DFT results

Sr$_2$Cu$_2$ZrS$_5$ (space group C2/m) was studied in r2SCAN, where its r2SCAN high-frequency relative permittivity equals 8.02.
MgHgCd$_2$Te$_4$ (space group I-42m) was studied in r2SCAN+rVV10, where its G equals 13 GPa and its Young's modulus equals 36 GPa.
MgZn$_3$Te$_4$ (space group I-42m) was studied in r2SCAN's bands and phonons, by Fröhlich's formula, where its dimensionless Fröhlich carrier–phonon coupling (greater of α$_e$ and α$_h$, r²SCAN phonons) equals 0.7.
Within r2SCAN, SrMgAl (space group Imma) is found to have a r2SCAN resistivity of a square wire of width 8 nm at 300 K, including any spin-orbit correction of 29.0 uOhm cm, an electron transport relaxation time τ$_{tr}$ at 300 K (Drude model, r2SCAN, incl. any SOC correction) of 9.3 fs, an electrical resistivity due to phonon scattering at 77 K in the Ziman approximation, using r2SCAN with any correction for spin-orbit interaction of 3.76 uOhm cm, a r2SCAN plasma energy including any spin-orbit correction of 4.70 eV, a relative increase in electron-phonon resistivity with temperature at 300 K in r²SCAN (spin-orbit correction included, if any) of 0.361 % per K and a r2SCAN electrical resistivity anisotropy ratio (max/min, including any SOC correction) of 1.53.
Within harmonic phonons (r2SCAN+U, with PBEsol+U's Born charges), YCr(BO$_3$)$_2$ (space group R-3) is found to have a r2SCAN+U frequency of the lowest zone-center optical mode (imaginary reported as negative) of 144 cm^-1, a r2SCAN+U maximum zone-center phonon frequency without the nonanalytic correction of 1253 cm^-1, a minimum phonon frequency over cell-doubling q-points calculated with r2SCAN+U (negative values indicate imaginary modes) of 81 cm^-1, a frequency of the most unstable phonon mode from r²SCAN+U (negative, or 0 if all modes are stable) of 0 cm^-1, a maximum phonon frequency ω$_{max}$ calculated with r²SCAN+U of 1366 cm^-1 and an average phonon frequency (r2SCAN+U) of 539 cm^-1.
Within Boltzmann equation in the hybrid HSE06, monoclinic Cu$_2$GeS$_3$ (space group Cc) is found to have a ratio of largest to smallest principal lattice thermal conductivity at 300 K from the phonon Boltzmann equation at the HSE06 level of 1.27, a lowest principal lattice thermal conductivity (LTC) at 300 K from an HSE06 phonon BTE calculation of 3.52 W/(m K), an average frequency-normalised phonon broadening at 300 K at the HSE06 level of 4.3 % and an average lattice thermal conductivity at 300 K from the Boltzmann transport equation (HSE06) of 3.90 W/(m K). When it is measured, the thermal conductivity is 1.2 W/(m K) (polycrystal, 298 K).
Within r2SCAN, Ga$_4$SnSb$_2$Te (space group I-42m) is found to have a crystallographic density D$_x$ of 5.43 g cm⁻³, an energy relative to the most stable decomposition products of 18 meV atom⁻¹ and a cohesive energy per atom of 2.96 eV/atom.
CsZnP (space group P6$_3$/mmc) was studied in QSGW with the vertex, where its quasiparticle band gap from QSGW including vertex corrections equals 1.52 eV and its vertex-corrected QSGW direct band gap equals 1.88 eV.